DFT results

| formula | case | functional | remark | binding energy E$_{b}$ of the hafnium 4f7/2 level with respect to the vacuum level of the surface without adsorbates (calibrated to one measured line) [eV] |
|---|---|---|---|---|
| aminated m-HfO$_{2}$(001) with 3.8 bridging NH$_{2}$/nm² and 3.8 bridging OH/nm² | surface Hf atom (bonded to 5 O and N, and to F of the adsorbate; 1.3 Å below the adsorbate-free surface's top heavy atom) beside intact adsorbed SiF4, adsorbate coverage of 0.95 per nm² | HSE06 ΔSCF on r²SCAN+rVV10 geometries | its lab check passed, but had no case like this; the surface is metastable, as it has a lower form; its calibration, in a metal, may not carry over; less sure for a transition metal in a compound | 21.00 |